AlZnY₆ (I4/mmm) was studied in r2SCAN, where its magnetic moment equals 0.00 μ_B/atom.
Within r2SCAN, TiPdPtZn (F-43m) is found to have a 3d-projected local density of states at the Fermi level per eV per titanium atom of 1.22, a 4d-projected local density of states at the Fermi level per eV per palladium atom of 0.35, a 5d-projected local density of states at the Fermi level per eV per platinum atom of 0.41 and a 3d-projected local density of states at the Fermi level per eV per zinc atom of 0.007.
Within r2SCAN, VTi₄SiSb₂ (I4/mcm) is found to have a N(EF) with SOC of 0.80 per eV per atom.
Within r²SCAN+rVV10 shifted to the HSE06 gap, Lu₂PoS₂ (Immm) is found to have a na(589 nm) of 3.29, a b-axis refractive index at 589 nm of 2.64 and a c-axis refractive index at 589 nm of 3.06.
Within r²SCAN shifted to the HSE06 gap, ZrMgSr₂S₅ (Cmc2₁) is found to have a n∞ of 2.38, a high-frequency dielectric constant ε∞ of 5.66, a refractive index at a wavelength of 589 nm of 2.58, a long-wavelength birefringence of 0.139, a 589 nm birefringence of 0.173 and a direct absorption onset at α = 1 μm⁻¹ of 2.43 eV.
ZnYCsCl₆ (P312) was studied in r²SCAN+rVV10, where its energy spacing of the two uppermost valence bands equals 0.00 eV.
Ag₂GeF₆ (P2₁/c) was studied in r2SCAN, where its linear pressure coefficient of Eg equals 151 meV/GPa, its calculated change in band gap per unit volumetric strain equals -1.24 eV, its calculated change in the smallest direct energy gap per unit volumetric strain equals -1.34 eV and its bulk modulus under hydrostatic loading equals 8.3 GPa.
Within r2SCAN, GaV₄SiC₂ (P6̄m2) is found to have a ΔEf of -0.58 eV per atom.
Within r2SCAN, NaTaF6 (Fm-3m) is found to have an average volume of sodium atoms by Bader partitioning of 8.2 Å3, an average volume of tantalum atoms by Bader partitioning of 8.6 Å3 and an average volume of fluorine atoms by Bader partitioning of 17.3 Å3.
Dy4Si3S12 (P21/c) was studied in r2SCAN, where its hole effective mass along the b axis equals 1.7 m_0, its hole effective mass along the a axis equals 3.6 m_0 and its mh* (⊥ ab plane) equals 22 m_0.
Al₃RhLa₂ (P6₃/mmc) was studied in r2SCAN, where its Im ε_inter at ħω = 0.5 eV equals 51, its Im ε_inter at ħω = 0.75 eV equals 33, its Im ε_inter at ħω = 1 eV equals 33, its Im ε_inter at ħω = 1.25 eV equals 31, its Im ε_inter at ħω = 1.5 eV equals 28 and its Im ε_inter at ħω = 2 eV equals 24.
GaCuNb (I4/mmm) was studied in r2SCAN, where its CIE L* equals 76, its colour parameter a* equals 3, its CIE b* equals 0.00 and its CIE 1976 a,b chroma equals 3.
Ga3HfBr7 (Cm) was studied in r²SCAN+rVV10, where its energy spacing of the two uppermost valence bands equals 0.39 eV.
ZnRhY (Pnma) was studied in r2SCAN, where its DOS at EF equals 0.48 per eV per atom.
Au₅Mn₂ (C2/m) was studied in r2SCAN, where its R at λ = 450 nm equals 58 %, its R at λ = 550 nm equals 60 %, its R at λ = 633 nm equals 64 % and its R at λ = 650 nm equals 64 %.
GaAu₄Mg₂ (C2/m) was studied in r2SCAN, where its magnitude of e²qQ/h at the Ga site equals 16.9 MHz and its highest pure quadrupole resonance frequency of gallium equals 8.52 MHz.